1. Ti₃Se₂S₄ in C2/m: DFT (LDA) density of states within about 0.2 eV of the Fermi level 0.240 states/eV per atom
2. Rb₃TlCl₄ in I4/mmm, +1.5% (100) biaxial strain: DFT (r2SCAN) mean electronic relative permittivity 2.609, long-wavelength refractive index (mean over directions) 1.615
3. BaSrAu2Sn in C2: r²SCAN+D3(BJ) density of states within about 0.4 eV of the Fermi level 0.329 states/eV per atom
4. CaAlAs in I4/mmm: DFT-PBEsol formation energy -0.65 eV/atom